DFT results

When a single Pd adatom at a square-microfacet (A-type) step on the Ru(0001) surface is calculated with r2SCAN+rVV10 (remark: this method missed its lab check on barriers; the program warned about an electronic state; the slab's magnetism may be an artefact), the activation energy for step descent via the exchange mechanism, starting at the upper edge is 0.931 eV and the ΔEES for the exchange mechanism, ETS(descent) − ETS(terrace) is 0.721 eV.